Simulation summary

Within DFT-PBE, Ca3 F8 Pb1 in Cmmm ((001) in-plane biaxial strain of +3%) is found to have a volume per atom of 15 Å³/atom. ordered MoSe0.25S1.75 in Cm ((001) in-plane biaxial strain of +1.5%) was studied in GFN1-xTB (tight binding) (remark: doubtful: it relaxed to a cell whose proportions differ from the given one's by over 8%), where its volume per atom equals 19 Å³/atom. Ca2 O6 Sn1 Ti1 in P4mm was studied in DFT-PBEsol, where its volume per atom equals 12 Å³/atom. Al2 As5 Ga1 In2 in R3m ((11-20) in-plane biaxial strain of -1%) was studied in DFT-PBEsol, where its energy relative to the unstrained structure equals 2.069 meV/atom and its mean biaxial stress (tension positive) equals -1.303 GPa. Within DFT-PBEsol, ordered Ca0.75Sr0.25 in P63/mmc is found to have a calculated band-gap energy of 0.0 eV. Within DFT-PBE, C6 Nb3 Ni20 in Fm-3m is found to have an a-axis length of 10.51 Å. Within DFT-PBE, ordered Sc0.5In0.5N in R-3m ((10-10) in-plane biaxial strain of +2%) is found to have a volume per atom of 13 Å³/atom. Within HSE06@PBE, Al1 Ga1 In2 O1 S5 in Cm is found to have a calculated band-gap energy of 1.6 eV. Within PBE+D3(BJ), Pt3 S1 Se7 Ti1 in Pm (remark: doubtful) is found to have a DOS near EF (about ±0.4 eV) of 0.230 states/eV per atom. Bi5 Sb1 Se6 in P3m1 (shear strain of +4.5% between the [1-100] and [0001] directions) was studied in DFT (LDA), where its energy relative to the unstrained structure equals 7.328 meV/atom and its shearing stress equals 1.881 GPa. A 2D sheet of ordered Hf0.4Zr0.6S2 (biaxial in-plane strain ε = +2.4%) was studied in RPBE, where its conduction band minimum below the vacuum level equals 5.0 eV. ordered In2S1.5Se1.5 in R32 ((10-10) in-plane biaxial strain of -3.6%) was studied in PET-MAD-S 1.6 (machine-learned potential) (remark: without LO-TO splitting), where its highest-frequency Γ mode without LO–TO splitting equals 316 cm⁻¹. Within DFT-PBEsol, Ge1 O6 Si2 in C222 (+0.5% uniaxial deformation along [010]) (remark: doubtful) is found to have a hole eff. mass (directional harmonic avg.) of 3.056 m0. Co3 Pd1 in Imm2 (ferromagnetic (100) sheets with alternating magnetization) was studied in DFT (LDA) (remark: doubtful: it includes the strain energy of another functional's geometry), where its energy relative to the ferromagnetically initialized state equals 241.8 meV per Co atom. Within DFT (LDA), ordered Si1.5Ge0.5C in P3m1 (at 4 GPa) is found to have a DOS near EF (about ±0.2 eV) of 0.236 states/eV per atom. B2 TiRu in Pm-3m (+2.4% uniaxial deformation along [110]) was studied in PW91, where its DOS near EF (about ±0.2 eV) equals 0.265 states/eV per atom, its average vF equals 6.871 10⁵ m/s, its energy relative to the unstrained structure equals 5.583 meV/atom and its applied uniaxial stress (σ > 0 for tension) equals 5.654 GPa. Within DFT-PBE, a 2D sheet of moly disulfide (uniaxial strain εxx = -1.5%, x ∥ shortest lattice vector) is found to have a minimum optical phonon frequency ω_min at the Γ point (imaginary modes negative) of 276.2 cm⁻¹. vanadium(V) sulfide in I4/mmm was studied in DFT-r2SCAN (remark: doubtful: it includes the strain energy of another functional's geometry), where its formation energy per atom equals -0.4 eV per atom. Within DFT-r2SCAN, chalcopyrite silver indium disulfide in I-42d is found to have a volumetric mass density of 4.842 g cm⁻³, a mean NN distance of 2.500 Å, an a-axis length of 5.892 Å, a lattice parameter c of 11.33 Å and a mean bond length between the In site and its 4 nearest neighbours of 2.480 Å. Experimentally, it has a density of 5 g/cm³ (chalcopyrite, low-temperature form) and a = 5.82 Å (chalcopyrite, 300 K). Bi4 Cd1 Ga4 Pd1 in C222 (at 4.5 GPa) was studied in DFT-PBE, where its DOS near EF (about ±0.2 eV) equals 0.443 states/eV per atom. Within DFT-PBEsol, Co1 Ni3 Si4 in Pm is found to have a DOS near EF (about ±0.2 eV) of 0.292 states/eV per atom. Within PBE+D3(BJ)+SOC, Janus SnSSe in P3m1 ((0001) in-plane biaxial strain of -0.5%) is found to have a calculated direct gap Eg,dir of 1.228 eV. Cd2SbCl in R3m was studied in DFT-PBEsol, where its volume per atom equals 32 Å³/atom. Be2 Cd2 Hg1 Se5 in P3m1 was studied in DFT-PBE, where its formation energy per atom equals -0.5 eV per atom.